{"compound": "PbZnSSe", "space_group": "P3m1", "system": "-1.5% uniaxial strain along [1-100]", "method": "PBE+D3(BJ)", "average lateral strain [%]": 0.414}
{"compound": "indium monosulfide (InS)", "space_group": "Fm-3m", "method": "MACE-MPA-0 (machine-learned potential)", "G_VRH [GPa]": 17.56, "VRH-averaged elastic modulus E [GPa]": 47.44, "elastic modulus C11 [GPa]": 91.16, "elastic modulus C12 [GPa]": 33.81, "elastic modulus C44 [GPa]": 12.51}
{"compound": "ZnNiB", "space_group": "Pmn21", "method": "DFT (PBEsol)", "DOS near E_F (about ±0.2 eV) [states/eV per atom]": 0.339}
{"compound": "beta-sodium gallate", "method": "SevenNet-0+D3(BJ) (machine-learned potential)", "compression modulus [GPa]": 75}
{"compound": "chalcopyrite copper gallium selenide", "method": "PET-OMAD-S+D3(BJ) (machine-learned potential)", "minimum optical phonon frequency ω_min at the Γ point (imaginary modes negative) [cm^-1]": 55.41}
{"compound": "ordered Ge0.25Si0.75O2", "space_group": "C2/m", "method": "DFT (PBEsol)", "electron band mass [m_e]": 0.44}
{"compound": "titanium hafnium oxide Ti2HfO5", "space_group": "Cm", "method": "DFT-LDA", "remark": "doubtful: it includes the strain energy of another functional's geometry", "formation enthalpy [eV per atom]": -3.42}
{"compound": "Cs2PbSnI6", "space_group": "Pmc21", "system": "+0.75% biaxial strain in the (001) plane", "method": "DFT-LDA", "elastic strain energy [meV/atom]": 0.312, "average in-plane stress (σ_xx + σ_yy)/2 (tensile > 0) [GPa]": 0.171}
{"compound": "ZrSnS2Se2", "system": "nanosheet", "method": "PET-OMat-S (machine-learned potential)", "formation enthalpy [eV per atom]": -0.84}
{"compound": "wurtzite zinc(II) sulfide", "space_group": "P63mc", "method": "r2SCAN meta-GGA", "ρ [g/cc]": 4.134, "average nearest-neighbor distance [Å]": 2.333, "a-axis lattice constant [Å]": 3.806, "lattice parameter c [Å]": 6.239, "Zn-site bond length averaged over the 4 nearest neighbours [Å]": 2.334, "observed": "density 4.09 g/cm³ (wurtzite 2H, X-ray density), a = 3.81, c = 6.26 Å (wurtzite)"}
{"compound": "GaAl6SbAs6", "space_group": "Imm2", "method": "DFT (PBE)", "theoretical bandgap [eV]": 0.96}
{"compound": "Ge2BiSb3Te8", "system": "sheet, +2.25% biaxial strain in its plane", "method": "PW91", "remark": "doubtful", "ionization potential (IP) [eV]": 4.73}